DFT results

* GeSiS<sub>2</sub>Se<sub>2</sub> in C2, C2 atomic arrangement with 50% mixed pairs: rSCAN (remark: doubtful: it includes the strain energy of another functional's geometry) energy relative to the C2 order with 67% unlike pairs 1.808 meV/atom
* HfZrS2Se2 in C2, C2 order with 50% unlike pairs: DFT-PBEsol energy relative to the C2 order with 67% unlike pairs -0.250 meV/atom